crystal	functional	remark	share of linked metal-oxygen polyhedra that share a corner [%]	share of linked metal-oxygen polyhedra that share an edge [%]	share of linked metal-oxygen polyhedra that share a face [%]
amorphous In_10Ga_1Zn_1O_x	DFT-r2SCAN	a learned potential made the glass	69	31	0
In-Zn-O in the amorphous phase, cation composition In:Zn = 2:1	DFT-r2SCAN	a learned potential made the glass	73	27	1